{"compound": "otherwise H-saturated Si(110) surface", "system": "band of the rock of GeH2 bonded to Ge and Si (mixed with the rock of GeH3 bonded to Ge; one mode per cell) at the reacting site after the step Ge2H6(g) → Ge2H5* + H* (at two bonded surface atoms (bare Si and bare Si)), 1.3 nm² surface cell", "method": "r2SCAN+rVV10", "remark": "the product may have lower forms; less sure, as it couples to atoms that were held", "harm. freq. [cm^-1]": 318, "ν̃_harm with H replaced by ²H [cm^-1]": 228}
{"compound": "amorphous SiO₂ with a free OH surface concentration of 1.4 × 10¹⁴ cm⁻²", "system": "one impact of a neutral 25 eV Ne atom, normal incidence, impact line 0.34 Å from an O atom 0.6 Å below the top and 1.46 Å from a Si atom 1.2 Å below the top, slab at 0 K", "method": "r2SCAN molecular dynamics", "remark": "not checked against measurements; one trajectory, not a mean; a learned potential made the glass", "number of original slab bonds still broken between the remaining atoms after relaxation": 2, "number of new slab bonds among the atoms that stay, after relaxing": 1}
{"compound": "platinum at the Σ19 (116)[1-10] symmetric tilt boundary of body-centered cubic Mo", "system": "one segregated atom for every 0.61 nm² of boundary", "method": "r2SCAN meta-GGA", "remark": "not checked against measurements", "solute energy at the most stable free-surface site on either side of the fracture, relative to substitutional solution in bulk Mo (negative = segregates) [eV]": -2.05}
{"compound": "amorphous indium-zinc oxide (1:5 In:Zn)", "system": "O atom (bonded to 4 Zn; 3.28 Å from the defect) at interstitial H (charge -1; as H on metal; nearest metals Zn at 1.7 Å, In at 1.9 Å, Zn at 2.7 Å, Zn at 2.8 Å and Zn at 3.0 Å)", "method": "LAK on r2SCAN geometries", "remark": "such values missed their lab check; a learned potential made the glass; usually not the lowest form at this charge; includes a lasting rearrangement of the glass", "¹⁷O quadrupole coupling C_Q (eQV_zz/h) [MHz]": -2.17}
{"compound": "clean (111) surface of iridium", "system": "band of the antisymmetric Pt-C stretch of CH3 bonded to Pt (2 modes per cell) at the reacting site after the step Pt(MeCp)Me3 → C9H15Pt* + H* (Pt(MeCp)Me3 dissociates at a C-H bond of the ring's methyl), 1.0 nm² surface cell", "method": "DFT (PBEsol)", "remark": "the product may have lower forms", "d_avg of the bonds involved in the stretching mode [Å]": 2.043}
{"compound": "tetragonal Ta₄N₃", "space_group": "I4/mmm, #139", "system": "manganese interstitial migration, vacancy-ordered rock-salt structure", "method": "r2SCAN meta-GGA", "net Bader charge of the Mn atom in the transition state [e]": -0.23, "μ(Mn) at the transition state [μ_B]": 0, "transition-state relaxation volume [Å³]": 20.0, "shortest Mn-N interatomic distance at the saddle point [Å]": 1.87, "shortest Mn-Ta interatomic distance at the saddle point [Å]": 2.08}
{"compound": "wurtzite AlN", "space_group": "P63mc", "system": "Mo on Al's site, charge -1, 4 unpaired electrons, no free-carrier scattering, 1e20 defects/cm³", "method": "r2SCAN + T-matrix and Boltzmann transport", "remark": "this method missed its lab check on dopants that give free carriers; the defect's scattering is probably a little low; leaves out scattering by the defect's spin or reorientation; rough, as an atom is too loosely held to be harmonic", "defect contribution to the mean phonon scattering rate at 2 THz [ns⁻¹]": 10, "defect contribution to the mean phonon scattering rate at 3 THz [ns⁻¹]": 250, "defect contribution to the mean phonon scattering rate at 4 THz [ns⁻¹]": 170, "defect contribution to the mean phonon scattering rate at 6 THz [ns⁻¹]": 90, "defect contribution to the mean phonon scattering rate at 8 THz [ns⁻¹]": 120, "defect contribution to the mean phonon scattering rate at 12 THz [ns⁻¹]": 130}
{"compound": "single Rh impurity atom in a bond-switched amorphous SiO₂ network at ordinary density", "system": "average of the lowest-energy sites of the cells", "method": "r2SCAN meta-GGA", "remark": "not checked against measurements; the glass is a bond-switching model", "(+2/+1) double donor level above the valence band [eV]": 0.78, "(+1/0) donor level above the valence band [eV]": 3.33, "(0/-1) acceptor level above the valence band [eV]": 4.70}
{"compound": "amorphous Ga2O3", "system": "Ga atom (with a share of the trapped electrons; neighbours O at 1.88 and 1.99 Å; H at 1.58 Å; nearest metal Ga at 2.40 Å; 1.0 Å from the defect) at an O vacancy with one H 2.3 Å away (charge -1; as H on metal; the missing O was bonded to 3 Ga; the metals nearest to the vacant site are Ga at 1.0 Å, Ga at 1.7 Å, Ga at 3.0 Å, Ga at 3.5 Å and Ga at 3.6 Å)", "method": "HSE06 on r2SCAN geometries", "remark": "such values missed their lab check; a learned potential made the glass; metals trap two of the electrons; includes a lasting rearrangement of the glass; the sign means little, as η is near 1", "C_Q(⁷¹Ga) [MHz]": 27.9, "ηQ": 0.99}
{"compound": "elementary step RuCl₂(CO)₂* → RuCl(CO)₂* + Cl* at the Al/Ru-terminated (110) surface of RuAl", "method": "harmonic transition-state theory on rev-vdW-DF2", "remark": "this method missed its lab check on barriers", "log10 k_fwd (s⁻¹) at 200 °C": 10.0, "log10 k_fwd (s⁻¹) at 300 °C": 10.5, "log10 k_fwd (s⁻¹) at 400 °C": 10.8, "log10(k_rev/s⁻¹) at 300 °C, per site at unit coverages": 9.4}
{"compound": "polar orthorhombic (Pca21) HfO2 with Y on 6.25% of the cation sites and W on 3.12% of the cation sites", "system": "stress-free, one quasi-random Hf29Y2WO64 cell", "method": "HSE06 hybrid DFT", "remark": "not checked against measurements", "arithmetic mean of the Voigt and Reuss bulk moduli [GPa]": 205, "isotropic aggregate shear modulus, (GV + GR)/2 [GPa]": 112}
{"compound": "Si₂H₆ adsorbed on (100)-oriented CoSi with Co/Si termination after predeposition of 13.7 Si atoms/nm²", "system": "supercell area of 1.17 nm²", "method": "RPBE//rev-vdW-DF2", "remark": "the same calculation in rev-vdW-DF2 missed its lab check on clean surfaces", "surface binding energy of the adsorbate, Eb (negative if bound) [eV]": 0.22}
{"compound": "ZrO₂ in the monoclinic P21/c phase, La substituting on 3.12% of cation sites and H on 1.56% of anion sites", "system": "fully relaxed Zr₃₁LaO₆₃H supercell, one special quasi-random structure", "method": "r2SCAN+rVV10", "remark": "not checked against measurements", "pseudocubic lattice parameter, shortest axis [Å]": 5.145, "intermediate pseudo-cubic cell parameter [Å]": 5.244, "maximum pseudocubic lattice parameter [Å]": 5.297}
{"compound": "Si dangling bond back-bonded to three O atoms near the interface of SiO₂ on Si₀.₇₅Ge₀.₂₅(001) strained to Si", "system": "3.6 Å into the amorphous SiO2 from interface 2, total charge +1, reaction: Si-H → bare Si + H on a nearby anion", "method": "HSE06 + transition-state theory with a kT/h prefactor", "remark": "one path at one site in one model; a carrier stays in the bands, so the reacting atoms have another charge; this method missed its lab check", "log10(kf/s⁻¹) with zero-point energy correction at 125 °C": -33.5, "log10(kf/s⁻¹) with zero-point energy correction at 400 °C": -14.3, "log10 k_−1 (k_−1 in s⁻¹, reverse step, ZPE-corrected) at 125 °C": -0.8, "log10 k_−1 (k_−1 in s⁻¹, reverse step, ZPE-corrected) at 400 °C": 5.0}
{"compound": "a shorted capacitor of wurtzite AlN (0001) between Pt(111) electrodes", "system": "8 cation planes thick, fcc Pt strained to fit the film, abrupt single-domain model, with 1/3 N removed and 1/3 O added for each outermost cation at its top interface, polarized away from the top interface, planes counted from the interface that the polarization points away from", "method": "r2SCAN+rVV10", "remark": "not checked against measurements; an electrode reconstructed", "electronic density of states D(EF) in cation layer 1 [per eV per cation]": 0.0048, "electronic density of states D(EF) in cation layer 2 [per eV per cation]": 0.00098, "electronic density of states D(EF) in cation layer 3 [per eV per cation]": 0.00010, "electronic density of states D(EF) in cation layer 4 [per eV per cation]": 2.9e-05, "electronic density of states D(EF) in cation layer 5 [per eV per cation]": 0.00011, "electronic density of states D(EF) in cation layer 6 [per eV per cation]": 0.00057}
{"compound": "zircon-type hafnium silicate", "system": "Auᵢ center, using elemental reference phases for the atomic chemical potentials", "method": "r2SCAN with HSE06 band edges", "remark": "a lower state may be missing; not checked against measurements", "defect formation energy E^f for a mid-gap Fermi level [eV]": 7.16, "energetically most favorable charge state, Fermi level halfway between VBM and CBM [e]": 1}
{"compound": "reaction Al(EtCp)Cl* → AlCl* + (EtCp)* on Al/Ir-terminated IrAl(110)", "method": "harmonic transition-state theory on optB88-vdW//rev-vdW-DF2", "remark": "the same calculation in rev-vdW-DF2 missed its lab check on barriers; an adsorbate's ring lies on the surface, and has nearly left its metal", "log10 k_fwd (s⁻¹) at 200 °C": 11.0, "log10 k_fwd (s⁻¹) at 300 °C": 11.4, "log10 k_fwd (s⁻¹) at 400 °C": 11.6}
{"compound": "CuBr(110)", "system": "vacancy left by removing a top Cu atom (originally bonded to 3 Br) and 1 Br, 1.78 nm² supercell", "method": "rev-vdW-DF2//r2SCAN+rVV10", "remark": "not checked against measurements; the whole slab distorted, so it may not be the real surface", "change in energy once the other metal atoms can change sites [eV]": -0.09}
{"compound": "adlayer of vtms on Al/Cu-terminated θ-CuAl2(101)", "system": "1.88 nm² cell, vtms: vinyltrimethylsilane, SiC5H12", "method": "rev-vdW-DF2", "remark": "not checked against measurements; the surface itself rearranges", "coverage-averaged adsorption energy at 3.2/nm², per adsorbate, negative when stable [eV]": -0.61}
{"compound": "InGaZnO₄ in the R3m structure with 11.1% Lu occupancy of the Zn positions (dopant density 1.4×10²¹ cm⁻³)", "system": "Ga/Zn layer-ordered crystal, periodic neutral dopants, pristine r2SCAN cell, no SOC", "method": "r2SCAN meta-GGA", "remark": "not checked against measurements", "no. of mobile electrons per dopant atom": 1}
{"compound": "monoclinic zirconia", "space_group": "P2₁/c, #14", "system": "Pt(Zr) center, defect charge -3, electron spin 1/2, point symmetry ~C1", "method": "PBEsol on HSE06 geometries", "remark": "this charge is never the stable one", "total oxygen spin population [electrons]": 0.34, "total platinum spin population [electrons]": 0.55, "total zirconium spin population [electrons]": 0.10}
{"compound": "tetragonal WSi₂ (tungsten disilicide)", "space_group": "I4/mmm, #139", "system": "vacancy-mediated migration of yttrium, substituting for W, as a complex with a vacant W site", "method": "r2SCAN meta-GGA", "remark": "not checked against measurements; may not be converged with the cell's size", "vacancy–solute binding energy, positive for attraction [eV]": 0.33}
{"compound": "the reaction NiCl2* → NiCl* + Cl* on Si-terminated NiSi2(111) precovered with 8.7 Cl per nm²", "system": "1.15 nm² cell", "method": "optB88-vdW//rev-vdW-DF2", "remark": "the same calculation in rev-vdW-DF2 missed its lab check on clean surfaces' barriers; the saddle has no imaginary mode on a rigid slab; the surface itself rearranges; any barrier to entering the layer is left out", "Ea,app (from the gas-phase reactant) [eV]": -0.27}
{"compound": "one Se atom on free-standing monolayer h-BN with a four-atom hole (one B and its three neighbours)", "system": "at the transition state for passing through", "method": "r2SCAN+rVV10", "remark": "bonds of the sheet break open; within the noise", "3rd largest harmonic wavenumber of the guest, substrate held fixed, imaginary frequencies negative [cm^-1]": -47}
{"compound": "tetragonal MoSi₂ (molybdenum disilicide)", "space_group": "I4/mmm, #139", "system": "vacancy-mediated migration of chromium, substituting for Mo, as a complex with a vacant Mo site", "method": "RPBE on r2SCAN geometries", "remark": "not checked against measurements; an upper bound; activation energies built on it missed their lab check", "barrier to migration parallel to the (001) plane [eV]": 5.85, "upper limit on the migration energy for diffusion in all three dimensions [eV]": 7.64, "highest transition-state energy among the impurity hops, referenced to the ground-state impurity–vacancy complex [eV]": 5.05}
{"compound": "quartz-type germanium dioxide", "system": "(Vac(O) + F(O)) complex, charge 0, spin 1/2, about C1 symmetry, nucleus: Ge with 2 O at 1.78 to 1.79 Å, 2.77 Å from the atom with the most spin", "method": "DD-PBE0 on HSE06 geometries", "remark": "this charge is never the stable one; the isotropic part lacks core polarization", "⁷³Ge isotropic HF parameter a [MHz]": -495, "b(⁷³Ge) (hyperfine tensor with A∥ = a + 2b) [MHz]": -13.1}
{"compound": "supported Ni_3 cluster on 1L PtSe₂ (1T polytype)", "system": "unreacted with the surface", "method": "DFT (PBEsol)", "remark": "the same calculation in r2SCAN+rVV10 missed its lab check; rests on an intact structure that is metastable against reacting with the surface", "E_upright/heaped − E_flat [eV]": 1.07}
{"compound": "a-InGaZnO₄ surface at a coverage of 6.9 OH/nm²", "system": "band of the O-H stretch of OH bonded to Ga (one mode per cell) at the reacting site before the step O-ZrCl3* + H2O → O-ZrCl2(OH)* + HCl (earlier: ZrCl4 binds at O-H and loses Cl as HCl), 1.2 nm² surface cell", "method": "DFT (PBEsol)", "remark": "not checked against measurements; one small patch, and a learned potential made the glass; other bonds also changed, which the equation doesn't show; rough, from few k-points", "integrated IR absorption intensity per cell, summed over both in-plane polarisations [km/mol]": 15}
{"compound": "interstitial H in amorphous In-W oxide (In:W = 14:1)", "system": "156-atom sample no. 4", "method": "r2SCAN meta-GGA", "remark": "a learned potential made the glass; not checked against measurements", "mean energy over all O sites relative to the most stable form found, charge +1 [eV]": 1.00, "σ(E) across all O sites at charge +1 [eV]": 0.39}
{"compound": "the gas-phase protolysis WF5I + HI → WF4I2 + HF", "method": "ωB97X-D3(BJ)", "molar activation entropy from infinitely separated reactants along the singlet reaction path at 1 bar and 298 K [J/(mol K)]": -146.0, "ZPVE term in the enthalpy barrier for the singlet channel with respect to infinitely separated reactants [kJ mol⁻¹]": 0.3}
{"compound": "Mg substituting for Co at the coincidence interface of Si-terminated CoSi2(111) with Ta-terminated WC-type TaN(0001)", "system": "one solute atom per 0.86 nm², matched at 7:12 surface cells, rotated by 10.9°, TaN strained by -2.2% and -2.2%", "method": "RPBE", "remark": "not checked against measurements; an idealized interface, with no sites tried inside the TaN", "segregation energy from its most stable form, off the lattice sites beside an empty Co site, in bulk CoSi2 (negative if bound) (most stable site) [eV]": -1.61}
{"compound": "TiN(001)/a-HfO₂/TiN(001) MIM structure", "system": "Ti atom (bonded to 5 N at 2.03 to 2.12 Å and 1 O at 2.21 Å; bonded to the added O; 4.2 Å into the electrode from the electrode's outer plane) at O on N's site (4.2 Å into the electrode from the electrode's outer plane) in a stack", "method": "r2SCAN meta-GGA", "remark": "one small model of the interface; the stack has a lower, rebuilt form", "Bader partial charge q of titanium (ground state) [e]": 1.84}